* CuSi2P3 (space group Cc), neutral Cu-site vacancy (V_Cu), Cu-rich: r2SCAN meta-GGA ΔEf 1.42 eV
* Hf12O23 (space group Cm), neutral Hf-site vacancy (V_Hf), Hf-rich: r2SCAN meta-GGA ΔEf 3.57 eV
* Nb24O25 (space group P4/mmm), neutral O vacancy, O-rich: r2SCAN meta-GGA ΔEf 0.82 eV
* Na6WN4 (space group P4_2/nmc), neutral Na-site vacancy (V_Na), Na-rich: r2SCAN meta-GGA ΔEf 0.82 eV
* Ba3Fe2O7 (space group Ccce), neutral O-site vacancy (V_O), O-rich: r²SCAN+U ΔEf 0.94 eV
* Tc6CoIr3 (space group P2_1/m), neutral Co-site vacancy (V_Co), Co-rich: r2SCAN meta-GGA ΔEf 2.43 eV
* BaCa4S5 (space group I4/mmm), neutral S-site vacancy (V_S), S-rich: r2SCAN meta-GGA ΔEf 4.37 eV
* Si7C7H9 (space group Cm), neutral Si vacancy, Si-rich: r2SCAN meta-GGA ΔEf 0.18 eV